{"formula": "ordered In0.5Ga0.5N", "sg": "Pna21, #33", "xc": "MACE-MPA-0 (machine-learned potential)", "E − E(P-6m2) [meV per atom]": -278.8}
{"formula": "MgGeO2", "sg": "P4mm, #99", "xc": "PBE+D3(BJ)", "volumetric mass density [g/cm3]": 3.624, "mean NN distance [Å]": 2.002, "lattice constant a [Å]": 3.774, "c lattice constant [Å]": 4.149, "average distance from the Ge site to its 4 nearest neighbors [Å]": 2.095}
{"formula": "CuCo2Ge2", "sg": "Pmma, #51", "case": "+1.6% biaxial strain in the (100) plane, other dimensions held", "xc": "MACE-MPA-0 (machine-learned potential)", "elastic strain energy [meV per atom]": 7.570, "average in-plane stress (tensile positive) [GPa]": 5.604}
{"formula": "Li2As3", "sg": "C2/m, #12", "xc": "GW (G0W0 from PBE)", "calculated Eg (direct) [eV]": 1.041}
{"formula": "ordered Ba0.5Sr0.5ZrO3", "sg": "P4/mmm, #123", "case": "-0.75% biaxial strain in the (001) plane", "xc": "rigid-ion Morse (force field)", "elastic strain energy [meV per atom]": 2.330, "average in-plane stress (tensile positive) [GPa]": -3.458}
{"formula": "Au3Ga", "sg": "Pm-3m, #221", "xc": "PBEsol", "remark": "doubtful", "elastic stiffness c11 [GPa]": 159.8, "polycrystalline shear wave velocity [km/s]": 0.851, "Debye temperature from elastic constants [K]": 113.1}
{"formula": "Hf2ZrNb2N5", "sg": "I4mm, #107", "xc": "LDA", "density of states within about 0.2 eV of the Fermi energy [states/eV per atom]": 0.350}
{"formula": "CdZnSn2O6", "sg": "R3", "xc": "MACE-MPA-0 (machine-learned potential)", "elastic stiffness c44 [GPa]": 17.71, "Poisson's ratio from the Hill-averaged bulk and shear moduli": 0.374, "vL (polycrystal) [km/s]": 5.127, "polycrystalline shear wave velocity [km/s]": 2.301, "Debye temperature from elastic constants [K]": 331.6}